Crystal, Symmetry, Theory, Optical dielectric constant calculated with r2SCAN, measured
Zn4OS3, "P-43m, #215", DFT-r2SCAN, 5.38, -
B4 magnesium monosulfide, -, DFT-r2SCAN, 3.76, "MgS (rock salt, Fm-3m): electronic permittivity 5.1"
olivine cadmium orthogermanate, -, DFT-r2SCAN, 3.84, -
stannite Cu2BeSnS4, -, DFT-r2SCAN, 8.95, -
La2MgSnO6, P21/c, DFT-r2SCAN, 4.23, -
Ag2MoO4, P-1, DFT-r2SCAN, 5.69, -
Zn3V2O8, Cmce, DFT-r2SCAN, 4.59, -
tetragonal Sr2ZnMoO6, -, DFT-r2SCAN, 4.83, -